Simulation summary

At the ωB97M-V//ωB97X-D3(BJ) level, the reaction of Ta(CH<sub>3</sub>)<sub>3</sub>Cl<sub>2</sub> with SiH<sub>4</sub> to form Ta(SiH<sub>3</sub>)(CH<sub>3</sub>)<sub>2</sub>Cl<sub>2</sub> and CH<sub>4</sub> in the gas phase (remark: not checked against measurements) shows an enthalpy of reaction at 298 K of -2.7 kJ/mol, a Δ<sub>r</sub>G(100 °C, 1 bar) of -6.3 kJ/mol, a Δ<sub>r</sub>G(200 °C, 1 bar) of -7.3 kJ/mol, a Δ<sub>r</sub>G(300 °C, 1 bar) of -8.3 kJ/mol and a Δ<sub>r</sub>G(400 °C, 1 bar) of -9.3 kJ/mol.
According to PBE0-D3(BJ), the gas-phase reaction AsMe3 + HF → AsMe2F + CH4 has a reaction enthalpy at 298 K of -50.0 kJ/mol and a reaction entropy at a temperature of 298 K and a pressure of 1 bar of 9 J/(mol K).
At the r²SCAN-D4//ωB97X-D3(BJ) level, the gas-phase reaction MoO2Br2 + cyclo[CH2SiH2CH2SiH2] → MoO2(CH2SiH2CH2SiH2Br)Br (second reactant: a molecular model of a carbosilane ring of two Si; surface modeled: a low-k organosilicate) (remark: not checked against measurements; the new group bends back onto the metal, which a surface may not allow) shows an enthalpy of reaction at 298 K of -61.6 kJ/mol.
At the PBE0-D3(BJ) level, the gas-phase reaction CH3CH(CH3)NCCH2 → CH3CHCH2 + CH2CNH (remark: not checked against measurements) shows a reaction enthalpy at 298 K of 93.7 kJ/mol and an entropy change on reaction at a temperature of 298 K and a pressure of 1 bar of 171 J/(mol K).
According to RPBE//PBE0-D3(BJ), the gas-phase reaction AlH(N(CH3)2)2 → AlH(N(CH3)2)(CH3N) + CH3 (remark: not checked against measurements) has a reaction enthalpy at 298 K of 312.8 kJ/mol.
According to ωB97M-V//ωB97X-D3(BJ), the gas-phase reaction Si(CH3)3(N(CH3)2) + SiH3OH → Si(CH3)3(OSiH3) + HN(CH3)2 (second reactant: a molecular model of a lone silanol, in its smallest model; surface modeled: silica) (remark: not checked against measurements) has an enthalpy of reaction at 298 K of -67.7 kJ/mol, a Δ<sub>r</sub>G(100 °C, 1 bar) of -71.6 kJ/mol, a Δ<sub>r</sub>G(200 °C, 1 bar) of -72.0 kJ/mol, a Δ<sub>r</sub>G(300 °C, 1 bar) of -72.2 kJ/mol and a Δ<sub>r</sub>G(400 °C, 1 bar) of -72.3 kJ/mol.
According to PW6B95-D3(BJ)//ωB97X-D3(BJ), the oxidative addition W(CO)<sub>5</sub>(g) + Si<sub>2</sub>H<sub>6</sub>(g) → W(SiH<sub>3</sub>)<sub>2</sub>(CO)<sub>5</sub>(g) (remark: the same calculation in ωB97M-V missed its lab check on transition metals' reaction enthalpies; the bond is only partly broken in the product) has an enthalpy of reaction at 298 K of -87.8 kJ/mol.
At the PW6B95-D3(BJ)//ωB97X-D3(BJ) level, AlH(CH<sub>3</sub>)<sub>2</sub> + CH<sub>3</sub>OH → AlH(CH<sub>3</sub>O)(CH<sub>3</sub>) + CH<sub>4</sub> (gas-phase protonolysis) shows an enthalpy of reaction at 298 K of -147.4 kJ/mol.
According to PW6B95-D3(BJ)//ωB97X-D3(BJ), RhCl(PF3)2 + Al(CH3)3 → Rh(CH3)(PF3)2 + Al(CH3)2Cl (gas-phase ligand exchange) (remark: not checked against measurements) has an enthalpy of reaction at 298 K of -42.7 kJ/mol.
According to CCSD(T)//PBE0-D3(BJ), the gas-phase reaction Sb(SiMe3)3 + NH3 → Sb(SiMe3)2(NH2) + SiHMe3 (remark: not checked against measurements) has a reaction enthalpy at 298 K of 82.8 kJ/mol.
At the PBE0-D3(BJ) level, the gas-phase reaction AlH2(iPr-amd) → AlH(iPr-amd) + H (iPr-amd: N,N'-diisopropylacetamidinate) (remark: not checked against measurements) shows a reaction enthalpy at 298 K of 346.5 kJ/mol and an entropy change on reaction at a temperature of 298 K and a pressure of 1 bar of 116 J/(mol K).
According to PBE0-D3(BJ), the gas-phase reaction In(NEtMe) → InH + MeN=CHMe (remark: not checked against measurements) has a reaction enthalpy at 298 K of 135.9 kJ/mol and a reaction entropy at a temperature of 298 K and a pressure of 1 bar of 145 J/(mol K).